Computed values

Compound  Symmetry  System  Functional  Remark  ∫(ρ↑ − ρ↓) dV over the atom's Voronoi cell [electrons]
4H-silicon carbide  P6₃mc  S(C)-S(C) complex, 4H polytype, charge +1, spin 1/2, on the hexagonal site of C and the quasi-cubic site of C, about Cs symmetry, nucleus: Si with 3 C at 1.84 to 1.86 Å and 1 S at 2.29 Å, with the most spin  PBEsol on HSE06 geometries  -  0.190
o-hafnium oxide  Pca2₁  W(Hf) defect, charge -2, spin 1, about C1 symmetry, nucleus: Hf with 7 O at 2.08 to 2.27 Å, 3.78 Å from the atom with the most spin  r²SCAN on HSE06 geometries  this charge is never the stable one; the electron may be partly the host's own  0.007